r2SCAN gives SrRh2B2 (space group Fddd) an ε_1 at 633 nm of 9.9 and an imaginary part of the dielectric function at 633 nm of 17.

r2SCAN gives orthorhombic AgGa₃Al (space group Pmma) an ε_1 at 633 nm of -29 and an imaginary part of the dielectric function at 633 nm of 31.